First-principles data

Q: What does LDA give for the (100) surface of Ca4YSe5 (I4/m) (9.2 Å film) (remark: doubtful)?
A: The electronic DOS in a window of about ±0.2 eV centered on the Fermi energy is 0.425 states/eV per atom.